| Compound | Symmetry | Case | Method | Isomer shift against CaSnO3 or SnO2 (Sn) [mm/s] | Quadrupole splitting (Sn) [mm/s] | Field gradient Vzz (Sn) [×10²¹ V/m²] | Field gradient's asymmetry (Sn) |
|---|---|---|---|---|---|---|---|
| SnAlY2 | #11 | 119Sn Mössbauer spectrum | r²SCAN | 1.76 | 0.39 | -4.50 | 0.45 |
| ordered YSn0.5Si0.5 | #38 | 119Sn Mössbauer spectrum | r²SCAN | 1.81 | 1.21 | -14.3 | 0.35 |
| SnRbSe2S | #2 | 119Sn Mössbauer spectrum | r2SCAN+rVV10 | 1.38 | 0.55 | -6.09 | 0.73 |
| Sn2IrY | #63 | 119Sn Mössbauer spectrum | r²SCAN | 1.72 | -1.14 | 13.3 | 0.47 |
| Sn2In2Se5 | #12 | 119Sn Mössbauer spectrum | r2SCAN+rVV10 | 3.32 | 0.63 | -7.57 | 0.22 |
| SnPt4Ca2Sb3 | #115 | 119Sn Mössbauer spectrum | r²SCAN | 1.83 | 0.94 | -11.3 | 0.00 |
| SnInSb | #186 | 119Sn Mössbauer spectrum | r2SCAN+rVV10 | 2.62 | 0.09 | -1.04 | 0.00 |
| SnAu4MgLa2 | #164 | 119Sn Mössbauer spectrum | r²SCAN | 1.92 | 0.72 | -8.69 | 0.00 |